NbW4Mo5 (space group No. 123) / r²SCAN (remark: doubtful: two programs disagree under PBEsol) / reflectance at 589 nm: 55.49 % / refractive index at 589 nm: 3.638 / extinction coefficient at 589 nm: 3.344 / extinction coefficient at 193 nm: 3.369